Calculated properties

Q: What does DFT (r2SCAN) give for a substitutional Cl impurity at the Ge site in B20 RuGe (sublattice concentration 1/16)?
A: The unit-cell edge length a is 4.875 Å, the ⟨d$_{NN}$⟩ (dopant site, 13-fold coordination) is 2.882 Å and the per-atom volume change ΔV/V$_0$ is 1.297 %.

Task: estimate the DFT (r2SCAN) result for the Nb-Ir compound NbIr$_7$ (Fm-3m, #225).
Answer: unit-cell edge length a 7.745 Å

Task: estimate the hybrid DFT (HSE06) result for Al$_4$PAsSb$_2$ (Cm, #8).
Answer: unit-cell edge length a 13.73 Å, length of lattice vector b 4.146 Å, unit cell dimension c 7.196 Å, ρ 3.766 g/cm3, ⟨d$_{NN}$⟩ 2.470 Å and conventional-cell β 100.0 degrees

Q: What does DFT (r2SCAN) give for the Co-Ni compound CoNi (Pnma, #62)?
A: The unit-cell edge length a is 4.215 Å, the length of lattice vector b is 4.007 Å, the unit cell dimension c is 5.025 Å, the ρ is 9.206 g/cm3, the ⟨d$_{NN}$⟩ is 2.441 Å and the minimum interatomic distance is 2.437 Å.

Task: estimate the DFT (r2SCAN) result for a substitutional Te impurity at the Sb site (site 2 of 2) in ordered AlP$_{0.5}$Sb$_{0.5}$ (R3m, #160) (sublattice concentration 1/8).
Answer: unit-cell edge length a 4.121 Å, unit cell dimension c 40.30 Å, ⟨d$_{NN}$⟩ (dopant site, 4-fold coordination) 2.707 Å and per-atom volume change ΔV/V$_0$ -0.298 %

Task: estimate the DFT (r2SCAN) result for the Fe-Co compound FeCo$_9$ (P-6m2, #187).
Answer: unit-cell edge length a 2.475 Å and unit cell dimension c 20.39 Å

Task: estimate the DFT (r2SCAN) result for NbWTi2O8 (niobium tungsten titanium oxide) (Cmm2).
Answer: unit-cell edge length a 6.667 Å, length of lattice vector b 6.737 Å and unit cell dimension c 5.883 Å

Task: estimate the hybrid DFT (HSE06) result for the sodium strontium arsenide NaSrAs (F-43m, #216).
Answer: unit-cell edge length a 7.205 Å, ρ 3.295 g/cm3, ⟨d$_{NN}$⟩ 3.120 Å and minimum interatomic distance 3.120 Å

Task: estimate the DFT (r2SCAN) result for the rhodium zinc antimonide RhZnSb (F-43m, #216).
Answer: unit-cell edge length a 6.077 Å, ρ 8.586 g/cm3, ⟨d$_{NN}$⟩ 2.631 Å and minimum interatomic distance 2.631 Å

Q: What does hybrid DFT (HSE06) give for Ge substituting for Bi in Bi6TeO12 (R-3) (8.33% Ge)?
A: The unit-cell edge length a is 10.37 Å, the unit cell dimension c is 9.532 Å and the per-atom volume change ΔV/V$_0$ is -0.155 %.

Q: What does DFT (r2SCAN) give for Tl substituting for In in Ba3In2O6 (I4/mmm) (1 in 6)?
A: The unit-cell edge length a is 4.225 Å, the unit cell dimension c is 21.64 Å, the ⟨d$_{NN}$⟩ (dopant site, 5-fold coordination) is 2.200 Å and the per-atom volume change ΔV/V$_0$ is 0.997 %.

Task: estimate the DFT (r2SCAN) result for a substitutional P impurity at the Sb site in SbTe$_5$ (P2/m, #10) (sublattice concentration 1/4) (remark: doubtful: the cells may differ in a second way, such as a distortion that only some of them made, so their differences needn't come from the stated change).
Answer: unit-cell edge length a 5.732 Å, length of lattice vector b 4.579 Å, unit cell dimension c 7.829 Å, ⟨d$_{NN}$⟩ (dopant site, 6-fold coordination) 3.106 Å and per-atom volume change ΔV/V$_0$ 2.004 %

Task: estimate the DFT (r2SCAN) result for a substitutional Ta impurity at the Ti site in scandium hafnium titanium antimonide ScHfTi$_2$Sb$_2$ (I4mm, #107) (sublattice concentration 1/10).
Answer: unit-cell edge length a 3.999 Å, unit cell dimension c 15.38 Å, ⟨d$_{NN}$⟩ (dopant site, 8-fold coordination) 2.856 Å and per-atom volume change ΔV/V$_0$ 0.125 %

Q: What does DFT (r2SCAN) give for PdSe (R3m)?
A: The unit-cell edge length a is 10.72 Å and the unit cell dimension c is 3.477 Å.

Task: estimate the DFT (r2SCAN) result for a substitutional Zr impurity at the Nb site in magnesium niobium oxide Mg$_3$Nb$_6$O$_{11}$ (P-3m1, #164) (sublattice concentration 1/12).
Answer: unit-cell edge length a 6.067 Å, unit cell dimension c 7.497 Å, ⟨d$_{NN}$⟩ (dopant site, 5-fold coordination) 2.158 Å and per-atom volume change ΔV/V$_0$ 0.658 %

Q: What does DFT (r2SCAN) give for a substitutional Hg impurity at the Ag site in silver(I) arsenate (P-43n, #218) (sublattice concentration 1/12)?
A: The unit-cell edge length a is 6.162 Å, the ⟨d$_{NN}$⟩ (dopant site, 4-fold coordination) is 2.397 Å and the per-atom volume change ΔV/V$_0$ is 1.108 %.

Q: What does DFT (r2SCAN) give for Ti$_3$Ta$_4$SiC$_4$ (P3m1, #156)?
A: The unit-cell edge length a is 3.083 Å and the unit cell dimension c is 18.76 Å.

Q: What does DFT (r2SCAN) give for Cd substituting for Au in LaYAuSi3 (Fmmm) (1 in 4)?
A: The unit-cell edge length a is 8.248 Å, the length of lattice vector b is 8.658 Å, the unit cell dimension c is 14.35 Å, the ⟨d$_{NN}$⟩ (dopant site, 3-fold coordination) is 2.476 Å and the per-atom volume change ΔV/V$_0$ is 0.780 %.

Task: estimate the DFT (r2SCAN) result for the niobium boride Nb$_3$B$_2$ (P4/mbm, #127).
Answer: unit-cell edge length a 6.208 Å, unit cell dimension c 3.292 Å, ρ 7.863 g/cm3, ⟨d$_{NN}$⟩ 2.229 Å and minimum interatomic distance 1.850 Å
In experiments on it, a = 6.185, c = 3.28 Å (tetragonal) and the density is 7.95 g/cm³ (tetragonal, theoretical density).

Q: What does DFT (r2SCAN) give for a substitutional Ga impurity at the Zn site in magnesium zinc oxide Mg$_4$Zn$_3$O$_7$ (R3, #146) (sublattice concentration 1/6)?
A: The unit-cell edge length a is 7.969 Å, the unit cell dimension c is 7.374 Å, the ⟨d$_{NN}$⟩ (dopant site, 6-fold coordination) is 2.079 Å and the per-atom volume change ΔV/V$_0$ is 1.901 %.

Q: What does DFT (r2SCAN) give for Mn substituting for Al (next to 1 C and 3 N) in Al6C3N2 (R-3m) (1 in 24)?
A: The unit-cell edge length a is 3.267 Å, the unit cell dimension c is 40.25 Å, the ⟨d$_{NN}$⟩ (dopant site, 4-fold coordination) is 2.084 Å and the per-atom volume change ΔV/V$_0$ is 0.658 %.

Q: What does DFT (PBEsol) give for a substitutional S impurity at the Se site (site 2 of 2) in thallium(III) selenide (P-1, #2) (sublattice concentration 1/18)?
A: The unit-cell edge length a is 6.265 Å, the length of lattice vector b is 6.845 Å, the unit cell dimension c is 7.377 Å, the ⟨d$_{NN}$⟩ (dopant site, 2-fold coordination) is 2.316 Å and the per-atom volume change ΔV/V$_0$ is -0.045 %.

Q: What does DFT (r2SCAN) give for MgCd$_3$Se$_2$Te$_2$ (P3m1, #156)?
A: The unit-cell edge length a is 4.466 Å and the unit cell dimension c is 29.17 Å.

Q: What does DFT (r2SCAN) give for a substitutional Cs impurity at the Ra site in radium strontium platinum oxide Ra$_2$SrPtO$_6$ (Fm-3m, #225) (sublattice concentration 1/8)?
A: The unit-cell edge length a is 8.665 Å, the ⟨d$_{NN}$⟩ (dopant site, 12-fold coordination) is 3.174 Å and the per-atom volume change ΔV/V$_0$ is 0.409 %.

Task: estimate the DFT (r2SCAN) result for Si substituting for Sn (next to 1 Ge and 3 Sn) in SnGe2 (Cm) (1 in 12).
Answer: unit-cell edge length a 15.66 Å, length of lattice vector b 4.182 Å, unit cell dimension c 10.01 Å, ⟨d$_{NN}$⟩ (dopant site, 4-fold coordination) 2.543 Å and per-atom volume change ΔV/V$_0$ -1.576 %

Q: What does r2SCAN+rVV10 give for a substitutional Bi impurity at the Ge site (site 3 of 3) in ordered Sn$_{0.4}$Ge$_{0.6}$Te (R3m, #160) (8.33% Bi substitution)?
A: The unit-cell edge length a is 4.309 Å, the unit cell dimension c is 54.94 Å, the ⟨d$_{NN}$⟩ (dopant site, 3-fold coordination) is 3.049 Å and the per-atom volume change ΔV/V$_0$ is 1.299 %.

Q: What does DFT (r2SCAN) give for IrBiSe (P213)?
A: The unit-cell edge length a is 6.345 Å.
When it is measured, a = 6.29 Å (pyrite type, 298 K, ordered).

Q: What does hybrid DFT (HSE06) give for a substitutional Ge impurity at the N site (site 2 of 2) in beta-NaFeO2-type magnesium silicon nitride (sublattice concentration 1/16)?
A: The unit-cell edge length a is 5.453 Å, the length of lattice vector b is 6.514 Å, the unit cell dimension c is 5.055 Å, the ⟨d$_{NN}$⟩ (dopant site, 2-fold coordination) is 2.222 Å and the per-atom volume change ΔV/V$_0$ is 6.137 %.

Q: What does DFT (r2SCAN) give for a substitutional Ca impurity at the Ag site (site 1 of 2) in Ag$_2$CuAsS$_4$ (I-4, #82) (sublattice concentration 1/10)?
A: The unit-cell edge length a is 5.726 Å, the unit cell dimension c is 10.44 Å, the ⟨d$_{NN}$⟩ (dopant site, 4-fold coordination) is 2.703 Å and the per-atom volume change ΔV/V$_0$ is 2.003 %.

Q: What does DFT (r2SCAN) give for the Ru-Rh-Ni-Al compound RuRh$_2$NiAl$_4$ (Amm2, #38)?
A: The unit-cell edge length a is 4.158 Å, the length of lattice vector b is 5.964 Å and the unit cell dimension c is 8.300 Å.

Q: What does DFT (r2SCAN) give for Sn$_3$Ge$_8$Si$_3$ (Cm, #8)?
A: The unit-cell edge length a is 13.61 Å, the length of lattice vector b is 4.103 Å and the unit cell dimension c is 12.36 Å.

Task: estimate the DFT (r2SCAN) result for a substitutional Rh impurity at the Al site in silver aluminium telluride (I-42d, #122) (sublattice concentration 1/8).
Answer: unit-cell edge length a 6.340 Å, unit cell dimension c 12.15 Å, ⟨d$_{NN}$⟩ (dopant site, 4-fold coordination) 2.593 Å and per-atom volume change ΔV/V$_0$ -0.676 %